r2SCAN+rVV10 predicts that a neutral Si atom on C's site in unterminated diamond(001) surface in its 2×1 reconstruction (1.01 nm² slab cell) (remark: a structure isn't fully relaxed; its electronic state is in doubt) has an average Si bond length to host neighbours, layer 4 (under a dimer row) of 1.71 Å.